At the r2SCAN meta-GGA level, η8-Cu5Sn4 shows an electrons per atom (filled shells, Cu 3d) of 9.7, a band centre from the Fermi level (filled shells, Cu 3d) of -3.62 eV, an electrons per atom (filled shells, Sn 5s) of 1.6, a band centre from the Fermi level (filled shells, Sn 5s) of -7.43 eV, an electrons per atom (filled shells, Sn 5p) of 2.9 and a band centre from the Fermi level (filled shells, Sn 5p) of -3.60 eV.

At the r²SCAN+rVV10 level, C11H18Cl2N4OPdS (No. 2) shows an electrons per atom (filled shells, N 2p) of 3.0, a band centre from the valence band top (filled shells, N 2p) of -6.06 eV, an electrons per atom (filled shells, H 1s) of 0.6, a band centre from the valence band top (filled shells, H 1s) of -5.83 eV, an electrons per atom (filled shells, Pd 4d) of 8.8 and a band centre from the valence band top (filled shells, Pd 4d) of -1.89 eV.

According to r²SCAN+rVV10, Eu4OBr6 (No. 186) has an electrons per atom (filled shells, Eu 5d) of 0.9, a band centre from the valence band top (filled shells, Eu 5d) of -5.32 eV, an electrons per atom (filled shells, Eu 4f) of 7.0, a band centre from the valence band top (filled shells, Eu 4f) of -0.22 eV, an electrons per atom (filled shells, O 2p) of 4.8 and a band centre from the valence band top (filled shells, O 2p) of -4.46 eV.

According to r2SCAN meta-GGA, ScMnCo4 (No. 216) has an electrons per atom (filled shells, Sc 3d) of 2.1, a band centre from the Fermi level (filled shells, Sc 3d) of -2.39 eV, an electrons per atom (filled shells, Mn 3d) of 5.6, a band centre from the Fermi level (filled shells, Mn 3d) of -2.76 eV, an electrons per atom (filled shells, Co 3d) of 7.8 and a band centre from the Fermi level (filled shells, Co 3d) of -2.79 eV.

At the r2SCAN meta-GGA level, SnSbF5 (No. 9) shows an electrons per atom (filled shells, Sb 5p) of 1.2, a band centre from the valence band top (filled shells, Sb 5p) of -4.16 eV, an electrons per atom (filled shells, F 2p) of 5.6 and a band centre from the valence band top (filled shells, F 2p) of -3.89 eV.

At the r2SCAN meta-GGA level, NaAu2F7 (No. 15) shows an electrons per atom (filled shells, Au 5d) of 8.6, a band centre from the valence band top (filled shells, Au 5d) of -2.63 eV, an electrons per atom (filled shells, F 2p) of 5.6 and a band centre from the valence band top (filled shells, F 2p) of -2.61 eV.

At the r²SCAN+U level, BaNiRu2O8 (No. 12) shows an electrons per atom (filled shells, Ba 5p) of 5.9, a band centre from the valence band top (filled shells, Ba 5p) of -12.13 eV, an electrons per atom (filled shells, Ni 3d) of 8.2, a band centre from the valence band top (filled shells, Ni 3d) of -3.62 eV, an electrons per atom (filled shells, Ru 4d) of 5.4 and a band centre from the valence band top (filled shells, Ru 4d) of -5.76 eV.

At the r2SCAN meta-GGA level, SrPdIn3 (No. 62) shows an electrons per atom (filled shells, Pd 4d) of 9.4, a band centre from the Fermi level (filled shells, Pd 4d) of -3.30 eV, an electrons per atom (filled shells, In 5s) of 1.2, a band centre from the Fermi level (filled shells, In 5s) of -5.42 eV, an electrons per atom (filled shells, In 5p) of 2.2 and a band centre from the Fermi level (filled shells, In 5p) of -2.65 eV.

According to r2SCAN meta-GGA, VWMnCo9 (R3m) has an electrons per atom (filled shells, V 3d) of 3.9, a band centre from the Fermi level (filled shells, V 3d) of -2.66 eV, an electrons per atom (filled shells, W 5d) of 5.1, a band centre from the Fermi level (filled shells, W 5d) of -3.64 eV, an electrons per atom (filled shells, Mn 3d) of 5.7 and a band centre from the Fermi level (filled shells, Mn 3d) of -2.38 eV.

At the r2SCAN meta-GGA level, Pd3Pt4Cu2 (C2/m) shows an electrons per atom (filled shells, Pd 4d) of 9.3, a band centre from the Fermi level (filled shells, Pd 4d) of -2.87 eV, an electrons per atom (filled shells, Pt 5d) of 9.0, a band centre from the Fermi level (filled shells, Pt 5d) of -3.12 eV, an electrons per atom (filled shells, Cu 3d) of 9.7 and a band centre from the Fermi level (filled shells, Cu 3d) of -2.16 eV.

According to r²SCAN+rVV10, C5H6ClN3O2 (No. 2) has an electrons per atom (filled shells, N 2p) of 2.9, a band centre from the valence band top (filled shells, N 2p) of -5.32 eV, an electrons per atom (filled shells, Cl 3p) of 4.9 and a band centre from the valence band top (filled shells, Cl 3p) of -3.59 eV.

According to r2SCAN meta-GGA, CsRb2SiF7 (No. 127) has an electrons per atom (filled shells, Cs 5p) of 5.9, a band centre from the valence band top (filled shells, Cs 5p) of -5.44 eV, an electrons per atom (filled shells, Rb 4p) of 6.0, a band centre from the valence band top (filled shells, Rb 4p) of -8.11 eV, an electrons per atom (filled shells, Si 3p) of 0.6 and a band centre from the valence band top (filled shells, Si 3p) of -5.46 eV.

At the r²SCAN+rVV10 level, Ba4BiTe3 (No. 221) shows an electrons per atom (filled shells, Ba 5p) of 6.0, a band centre from the Fermi level (filled shells, Ba 5p) of -12.96 eV, an electrons per atom (filled shells, Bi 6s) of 1.9, a band centre from the Fermi level (filled shells, Bi 6s) of -9.44 eV, an electrons per atom (filled shells, Bi 6p) of 4.5 and a band centre from the Fermi level (filled shells, Bi 6p) of -0.64 eV.

At the r²SCAN+U level, NaUICl4 (No. 12) shows an electrons per atom (filled shells, U 6d) of 2.2, an electrons per atom (filled shells, U 5f) of 2.8, a band centre from the valence band top (filled shells, U 5f) of -0.76 eV, an electrons per atom (filled shells, I 5p) of 5.2, a band centre from the valence band top (filled shells, I 5p) of -1.21 eV and an electrons per atom (filled shells, Cl 3p) of 5.4.

According to r2SCAN meta-GGA, Li2SeO4·H2O (No. 4) has an electrons per atom (filled shells, H 1s) of 0.4, a band centre from the valence band top (filled shells, H 1s) of -6.16 eV, an electrons per atom (filled shells, Se 4p) of 1.4, a band centre from the valence band top (filled shells, Se 4p) of -4.88 eV, an electrons per atom (filled shells, O 2p) of 5.0 and a band centre from the valence band top (filled shells, O 2p) of -1.97 eV.

At the r²SCAN+rVV10 level, Cs3Sr2UTe6 (No. 12) shows an electrons per atom (filled shells, Cs 5p) of 6.0, a band centre from the valence band top (filled shells, Cs 5p) of -8.18 eV, an electrons per atom (filled shells, U 6d) of 2.6, an electrons per atom (filled shells, U 5f) of 2.9, a band centre from the valence band top (filled shells, U 5f) of -0.43 eV and an electrons per atom (filled shells, Te 5s) of 1.8.